Simulation summary

Crystal; Symmetry; System; Functional; Result
Pt5Cu2Ga; Pbam; -; r²SCAN; "lattice constant a 5.396 Å; unit cell dimension b 10.71 Å; lattice parameter c 3.937 Å"
Cd4S3Se; P-4m2; Bi substituting for Cd (next to 2 S and 2 Se), 1 in 16; r²SCAN; "lattice constant a 4.216 Å; lattice parameter c 12.04 Å; mean dopant–neighbour distance over the 4 closest atoms 2.828 Å; volume change per atom 2.039 %"